We ran DFT (r2SCAN) on fluorite-type NpH₂ (+2.4% biaxial strain in the (001) plane) (remark: not the ground state) and found that its magnetic moment is 1.25 μB per atom.